Crystal & Symmetry & Case & Method & Total energy per atom referenced to zero strain [meV atom⁻¹] & σ (uniaxial, tension positive) [GPa] \\
\hline
monoclinic MgCd$_3$Zn$_3$O$_7$ (magnesium cadmium zinc oxide) & Cm & +1.6% uniaxial strain along [001] & MACE-MPA-0 (machine-learned potential) & 1.426 & 2.047 \\
rhombohedral Al1 Bi1 La1 O6 Sc1 & R3 & -2.4% uniaxial strain along [1-100] & PET-OMAD-S (machine-learned potential) & 3.181 & -3.464 \\